First-principles data

According to r2SCAN, BaCu5Ga7 (space group Imm2) has an average Bader charge of Ba of 1.07 e, an average Bader charge of Cu of -0.17 e and an average Bader charge of Ga of -0.03 e.
At the r2SCAN+U level, Na5V7O14 (space group P1) shows an average Bader charge of Na of 0.88 e, an average Bader charge of V of 1.99 e and an average Bader charge of O of -1.31 e.
At the r2SCAN level, YCu5Au7 (space group Imm2) shows an average Bader charge of Y of 1.93 e, an average Bader charge of Cu of 0.24 e and an average Bader charge of Au of -0.44 e.
At the r2SCAN level, La12Co7Al (space group R-3) shows an average Bader charge of La of 0.70 e, an average Bader charge of Co of -1.40 e and an average Bader charge of Al of 1.41 e.
According to r2SCAN, MnPd3Sb (space group P4/mmm) has an average Bader charge of Mn of 0.90 e, an average Bader charge of Pd of -0.39 e and an average Bader charge of Sb of 0.27 e.
According to r2SCAN, Zr2Rh2In3 (space group C2/m) has an average Bader charge of Zr of 1.55 e, an average Bader charge of Rh of -1.49 e and an average Bader charge of In of -0.04 e.
According to r2SCAN, Ca4(CN2)N2 (space group Pnma) has an average Bader charge of Ca of 1.44 e, an average Bader charge of C of 1.60 e and an average Bader charge of N of -1.83 e.
According to r2SCAN, Mg4RhGe (space group C2/c) has an average Bader charge of Mg of 1.47 e, an average Bader charge of Rh of -3.06 e and an average Bader charge of Ge of -2.84 e.
According to r2SCAN, RuAgSn4 (space group I4/mcm) has an average Bader charge of Ru of -0.72 e, an average Bader charge of Ag of -0.18 e and an average Bader charge of Sn of 0.22 e.
At the r2SCAN level, BaMgPt (space group Pnma) shows an average Bader charge of Ba of 1.15 e, an average Bader charge of Mg of 1.31 e and an average Bader charge of Pt of -2.46 e.
According to r2SCAN, Ag2ZnSiO4 (space group Pc) has an average Bader charge of Ag of 0.64 e, an average Bader charge of Zn of 1.35 e, an average Bader charge of Si of 3.30 e and an average Bader charge of O of -1.48 e.
According to r2SCAN+rVV10, CuP2Se (space group Pbca) has an average Bader charge of Cu of 0.38 e, an average Bader charge of P of 0.01 e and an average Bader charge of Se of -0.40 e.